r²SCAN gives alpha-GeTe (biaxial ε<sub>∥</sub> = -2.4%, (10-10) plane) (remark: without LO-TO splitting) a top optical phonon of 163 cm⁻¹. As measured, unstrained GeTe (rhombohedral, R3m) has a highest zone-centre phonon of 122 cm⁻¹ (A1 mode, Raman).

TPSS gives rhombohedral NiPtTi<sub>2</sub>Ge<sub>2</sub> (space group R3m) an energy of formation of -0.7 eV per atom.

PET-OMat-S (machine-learned potential) gives InAl3P2Bi2 (space group Amm2) an elastic Debye temperature of 250.8 K.

GW (G0W0 from PBEsol) predicts that fct PtFe has a calculated band gap of 0.0 eV.

ωB97X gives Li2O (space group P42/mnm) a calculated band gap of 10.0 eV. When Li2O (Fm-3m) is measured, the band gap is 8.0 eV (single crystal).

r²SCAN predicts that orthorhombic Ag<sub>3</sub>Au<sub>2</sub> (space group Immm) (remark: without LO-TO splitting) has a top optical phonon of 149 cm⁻¹.

r²SCAN predicts that In2PSb (space group R3m) (at 6 GPa) has a change in volume of -8.838 %.

PBEsol gives tetragonal RuCuAg<sub>2</sub> (space group P4mm) a density of states within about 0.2 eV of the Fermi level of 0.973 states/eV per atom, a mean Fermi velocity of 3.378 10⁵ m/s, a shear modulus (Hill average) of 49.71 GPa, a Young's modulus (Hill average) of 135.8 GPa, a Drude plasma energy (mean over directions) of 5.659 eV and a Drude plasma energy (in the basal plane) of 6.266 eV.

SevenNet-0 (machine-learned potential) predicts that tetragonal CuVTi<sub>2</sub> (space group P4<sub>2</sub>/mmc) has an energy of formation of 0.0 eV per atom.

PBEsol gives orthorhombic NiRhIrTa (space group Pmmm) (constrained to the HfIrRhNi lattice) a density of states within about 0.2 eV of the Fermi level of 0.829 states/eV per atom, a mean Fermi velocity of 2.769 10⁵ m/s, a largest spin moment on one atom of 0.000 μB, a Drude plasma energy (mean over directions) of 4.178 eV and a resistivity times mean free path, ρλ (mean over directions) of 10.15 10⁻¹⁶ Ω m².

SCAN+rVV10 gives rhombohedral Al<sub>2</sub>Ga<sub>3</sub>As<sub>2</sub>Sb<sub>3</sub> (space group R3m) a volume of 26 Å³ per atom.

PBEsol predicts that hexagonal Ga<sub>3</sub>Pd<sub>2</sub>La (space group P6/mmm) has a density of states within about 0.2 eV of the Fermi level of 0.403 states/eV per atom, a Drude plasma energy (mean over directions) of 5.654 eV, a Drude plasma energy (in the basal plane) of 5.947 eV, a Drude plasma energy (along c) of 5.016 eV, a resistivity times mean free path, ρλ (mean over directions) of 11.88 10⁻¹⁶ Ω m² and a resistivity times mean free path, ρλ (in the basal plane) of 10.48 10⁻¹⁶ Ω m².

PBEsol predicts that In2CoNiSb2 (space group R3m) (-0.5% biaxial strain in the (10-10) plane) (remark: without LO-TO splitting) has a top optical phonon of 202 cm⁻¹.

r²SCAN predicts that Ba2EuCaMg2 (space group I4/mmm) (remark: not the ground state) has a volume of 43 Å³ per atom.

r²SCAN gives hexagonal CuZnZr (space group P-6m2) (constrained to the ZrAuCu lattice) (remark: doubtful) a resistivity at 300 K of 58 μΩ cm.

MACE-MPA-0 (machine-learned potential) gives hexagonal Ru<sub>3</sub>Sc<sub>3</sub>Ge<sub>2</sub>Si (space group P-62m) (remark: without LO-TO splitting) a top optical phonon of 372 cm⁻¹.